Computed values

r²SCAN run on hexagonal ScNi2Sb (10-10) (P6_3/mmc), 3.6 Å thin film finished: surface energy γ = 1.9 J/m²
optB86b-vdW run on cubic Ra2CaPtO6 (Fm-3m), point defect Cl_O, 1 in every 24 substituted finished: electronic DOS in a window of about ±0.4 eV centered on the Fermi energy = 0.646 states/eV per atom
MS-PBEl run on Hf3Ir2RhAl3 (P-62m) finished: calculated VBM–CBM gap = 0.0 eV
r²SCAN run on monoclinic Sr2LaTaO6 (C2/m) finished: Debye temperature from elastic constants = 371.7 K
HSE run on NbIr (P4/mmm), W substituting for Nb, 12.5% W finished: electronic DOS in a window of about ±0.4 eV centered on the Fermi energy = 0.488 states/eV per atom
HSE03 run on tetragonal ordered Cs0.5K0.5TlSe2 (I422) finished: directionally averaged hole effective mass (harmonic mean) = 0.695 m_e
r²SCAN run on Sc2NiAl (P4/mmm) finished: E_f = -0.5 eV/atom
TASK run on monoclinic ordered ZnSn0.25Si0.25Ge0.5P2 (Cm) finished: calculated VBM–CBM gap = 0.0 eV